Formula  Space group  System  Theory  Remark  Result
TaNi7  Fm-3m  -  DFT (LDA)  doubtful  largest spin moment on one atom 0.000 μB
Sc4H11F  Cm  -  r2SCAN-L  doubtful: it includes the strain energy of another functional's geometry  formation energy -0.84 eV/atom
tetragonal Li3 O4 Sb1  I4/mmm, No. 139  -  DFT (r2SCAN)  -  electron effective mass 0.63 m_e
cubic F6 Pd1 Ta1  Fm3̄m, No. 225  -  SOGGA  -  volume 19.3 Å³/atom
monoclinic Cd1 Hg6 Pb1 Se8  Pm, No. 6  -  hybrid DFT (HSE06)  -  calculated smallest direct gap 0.976 eV; median energy of the optical transitions 4.098 eV
trigonal Mo1 N2 Ta3  P3̄m1, No. 164  P3̄m1 configuration, 12% heteroatomic pairs  PBEsol+DMFT  -  largest lasting moment of a d shell in the paramagnet 0.156 μB; largest instantaneous moment of a d shell 1.781 μB; mass enhancement of the quasiparticles 1.065
triclinic Hg6 Se5 Te1  P1, No. 1  in the unit cell of Cd₆TeSe₅  DFT-PBEsol  -  calculated smallest direct gap 0.488 eV
monoclinic ordered La₂Os₂Al₀.₅Ga₀.₅  C2, No. 5  -  HSEsol  -  calculated band gap 0.00 eV